HSE06 gives RbF (rubidium fluoride) (space group P63/mmc, No. 194) a calculated band-gap energy of 7.56 eV. Experimentally, RbF (rock salt, Fm-3m) has a band gap of 10.3 eV (mostly low-temperature values).

r²SCAN+rVV10 gives AlF3·3H2O (space group Pc, No. 7) a density of 2.18 g/cm3, a formation energy ΔEcp relative to the most competing phases of -14 meV per atom and an E_coh of 4.18 eV per atom. When AlF3(H2O)3 (phase not stated) is measured, the density is 1.914 g/cm³ (298 K).

PBE predicts that Hf4NiPt (space group P4/nbm, No. 125) has an incompressibility of 143 GPa.

r2SCAN gives Ir2HfSi (space group Fm-3m, No. 225) (without spin polarization) a formation energy per atom of -0.55 eV per atom.

r²SCAN+rVV10 predicts that NaCr2O4 (space group P21/m, No. 11) has a density of 3.96 g/cm3, a formation energy ΔEcp relative to the most competing phases of 52 meV per atom, an E_coh of 5.13 eV per atom and a D(EF) of 0.52 per eV per atom.

r²SCAN+rVV10 predicts that PtI3Cl (space group Pc) has a V/N of 31.9 Å^3/atom.

r2SCAN gives YCo2Ru2B4 (space group Pmmn, No. 59) a total magnetic moment per atom of 0.10 μB per atom.

r2SCAN predicts that double perovskite Ba2FeMoO6 (space group Fm-3m) has a density of 6.61 g/cm3, a formation energy ΔEcp relative to the most competing phases of -29 meV per atom, an E_coh of 5.72 eV per atom and a D(EF) of 0.18 per eV per atom.

r²SCAN+rVV10 gives HgGaAlTe4 (space group I-4, No. 82) a total magnetic moment per atom of 0.00 μB per atom.

r²SCAN+D4 gives ThAsI (space group R-3m, No. 166) a total magnetic moment per atom of 0.00 μB per atom.

PBE predicts that Cs6Pd2Pt (space group P-6, No. 174) has a total magnetic moment per atom of 0.00 μB per atom.

r²SCAN+U predicts that AgUF6 (space group Ia-3, No. 206) has a formation energy per atom of -3.13 eV per atom.

r²SCAN+U predicts that Ba3Fe4CrO12 (space group C2, No. 5) has a formation energy ΔEcp relative to the most competing phases of 9 meV per atom.

HSE06 gives Ca2SiS4 (space group Pnma) a calculated smallest direct gap of 4.26 eV, a density of 2.25 g/cm3 and a formation energy ΔEcp relative to the most competing phases of -37 meV per atom.

r²SCAN+U predicts that Li3Cr3V4O10 (space group C2/m, No. 12) has a V/N of 9.3 Å^3/atom.

r²SCAN+U+rVV10 gives Mo3SeBr7 (space group P3m1, No. 156) a density of 5.01 g/cm3 and a formation energy ΔEcp relative to the most competing phases of 10 meV per atom.

r²SCAN+rVV10 predicts that full-Heusler Sr2AuBi (without spin polarization) has a calculated smallest direct gap of 0.77 eV.

r2SCAN predicts that Lu2WO5 (space group C2/m, No. 12) has a total magnetic moment per atom of 0.00 μB per atom.

r2SCAN gives Mn6AlB2 (space group I4/mcm, No. 140) a maximum magnetic moment on an individual atom of 2.73 μ_B, a magnetic polarization J of 0.00 T, an abs((N_↑ − N_↓)/(N_↑ + N_↓)) at EF of 0.0 % and a ferromagnetic stabilization energy relative to the lowest competing magnetic order of -118 meV per magnetic atom.

r2SCAN predicts that Na4Cu2S3 (space group C2/m) has a V/N of 24.2 Å^3/atom.

r2SCAN gives MnNi3 (space group P63/mmc, No. 194) a density of 8.59 g/cm3, a formation energy ΔEcp relative to the most competing phases of 19 meV per atom, an E_coh of 4.48 eV per atom and a D(EF) of 0.50 per eV per atom.

r²SCAN+D4 gives P14Se6 (space group P1, No. 1) a calculated band-gap energy of 1.68 eV.

G0W0 with the Bethe-Salpeter equation (from r²SCAN) predicts that KVO3 (potassium vanadium trioxide) (space group P21, No. 4) has a G0W0-BSE energy of the first direct exciton of 3.36 eV and a calculated electron–hole binding energy counted in the optical gap E_opt of 1.99 eV.

r²SCAN+U predicts that CeAlF6 (space group R-3, No. 148) (remark: the magnetic order is undecided) has a maximum magnetic moment on an individual atom of 0.94 μ_B, a magnetic polarization J of 0.10 T and a ferromagnetic stabilization energy relative to the lowest competing magnetic order of 0.0 meV per magnetic atom.

an optimally tuned hybrid (PBE-based) gives wolframite indium orthotantalate an optimally tuned αSR of 23.9 % and a Wannier function spread (tuning orbital) of 1.05 Å².

r2SCAN gives Li5FeN2 (space group Immm, No. 71) a total magnetic moment per atom of 0.38 μB per atom.

r²SCAN+rVV10 predicts that CsAuO (space group Pnma, No. 62) has a calculated band-gap energy of 1.73 eV.

r²SCAN+rVV10 gives Cu2UCl6 (space group P-62m, No. 189) a V/N of 21.5 Å^3/atom.

r²SCAN+rVV10 predicts that Cs3SnF5 (space group Cm) has a V/N of 24.6 Å^3/atom.

r²SCAN0 gives cubic perovskite caesium calcium fluoride (space group Pm-3m, No. 221) a calculated smallest direct gap of 10.57 eV, a density of 4.18 g/cm3 and a formation energy ΔEcp relative to the most competing phases of -10 meV per atom.

PBE predicts that MgNb2B5 (space group Cmcm, No. 63) has a total magnetic moment per atom of 0.00 μB per atom.

r2SCAN gives RbPrTe4 (space group P4/nbm, No. 125) an energy liberated on incorporation of O2 of 6.53 eV per molecule and a first-step O2 uptake by mass of 2.2 %.